DFT-HSE06 gives Al on Si's site next to O on N's site in Si2N2O (space group Cmc21) (charge -1, spin 1/2, about C1 symmetry) (remark: this charge is never the stable one) an integrated spin density summed over all Al sites of 0.00 electrons, an integrated spin density summed over all N sites of 0.21 electrons, an integrated spin density summed over all O sites of 0.14 electrons and an integrated spin density summed over all Si sites of 0.65 electrons.

DD-PBE0 on HSE06 geometries gives a N vacancy complexed with a Sc dopant on an Al site in wurtzite AlN (charge 0, spin 1/2, about Cs symmetry) an integrated spin density summed over all Al sites of 0.43 electrons, an integrated spin density summed over all N sites of 0.21 electrons and an integrated spin density summed over all Sc sites of 0.36 electrons.

DD-PBE0 on HSE06 geometries gives a Si dopant on an Al site complexed with a Mg dopant on an Al site in theta-Al2O3 (space group C2/m) (charge -1, spin 1/2, on the Al site with 4 O at a mean 1.77 Å and the Al site with 6 O at a mean 1.93 Å, about C1 symmetry) (remark: this charge is never the stable one) an integrated spin density summed over all Al sites of 0.21 electrons, an integrated spin density summed over all Mg sites of 0.00 electrons, an integrated spin density summed over all O sites of 0.41 electrons and an integrated spin density summed over all Si sites of 0.38 electrons.

r2SCAN on HSE06 geometries gives H in an interstitial position complexed with an Al dopant on a Zr site in ordered Hf0.5Zr0.5O2 (space group Pc) (polar orthorhombic phase, Hf and Zr in alternate (001) planes, charge +1, spin 1/2, about C1 symmetry) (remark: a lower, rearranged state exists) an integrated spin density summed over all Al sites of 0.00 electrons, an integrated spin density summed over all H sites of 0.00 electrons, an integrated spin density summed over all Hf sites of -0.01 electrons, an integrated spin density summed over all O sites of 1.03 electrons and an integrated spin density summed over all Zr sites of -0.02 electrons.

DFT-HSE06 gives an In dopant on a Sn site complexed with an Al dopant on a Sn site in rutile SnO2 (space group P42/mnm) (charge -1, spin 1/2, about Cs symmetry) an integrated spin density summed over all Al sites of -0.01 electrons, an integrated spin density summed over all In sites of 0.00 electrons, an integrated spin density summed over all O sites of 1.02 electrons and an integrated spin density summed over all Sn sites of -0.01 electrons.

DFT-HSE06 gives a Mg dopant on a Ga site complexed with an Al dopant on a Ga site in beta-Ga2O3 (space group C2/m) (charge 0, spin 1/2, on the Ga site with 6 O at a mean 2.00 Å and the Ga site with 6 O at a mean 2.00 Å, about C1 symmetry) an integrated spin density summed over all Al sites of -0.01 electrons, an integrated spin density summed over all Ga sites of -0.01 electrons, an integrated spin density summed over all Mg sites of 0.00 electrons and an integrated spin density summed over all O sites of 1.02 electrons.